hybrid DFT (HSE06) gives the (0001) surface of Ba2ZnTeO6 (R-3m) (ending in half a plane of Zn over BaO3, from the bulk band edges) an ionization potential of 4.66 eV.
DFT (r2SCAN) gives the (110) face of ABW-type LiZnPO<sub>4</sub>·H<sub>2</sub>O (terminated by H over O, half a layer of Li<sub>2</sub>H<sub>4</sub>, O, O, H and ZnPO<sub>2</sub>, from the bulk band edges) an ionization potential of 7.04 eV.
hybrid DFT (HSE06) gives the (001) surface of Sr2TmTaO6 (P21/c) (ending in O over 2 Sr, from the bulk band edges) (remark: 4f levels left out) an ionization potential of 5.23 eV.
DFT (r2SCAN) gives the (110) face of monoclinic NaSbS<sub>2</sub> (terminated by Na over S, from the bulk band edges) an ionization potential of 4.17 eV.
hybrid DFT (HSE06) predicts that the (10-1) face of Ga<sub>2</sub>Ca<sub>3</sub>P<sub>4</sub> (C2/c) (terminated by Ga over CaP, from the bulk band edges) has an ionization potential of 4.04 eV.
hybrid DFT (HSE06) gives the (01-12) face of GaAlB<sub>2</sub>O<sub>6</sub> (R-3) (terminated by half a layer of B<sub>2</sub>O<sub>2</sub> over 2 O, from the bulk band edges) an ionization potential of 9.70 eV.
DFT (r2SCAN) gives the (101) face of scheelite-type HfSiO<sub>4</sub> (I4<sub>1</sub>/a) (terminated by O over Si, O, O and HfO, from the bulk band edges) an ionization potential of 8.46 eV.
r2SCAN+rVV10 gives the (33-1) face of Zn<sub>2</sub>HgSe<sub>3</sub> (Cc) (terminated by HgZn<sub>2</sub>Se<sub>2</sub> over Se, from the bulk band edges) an ionization potential of 5.76 eV.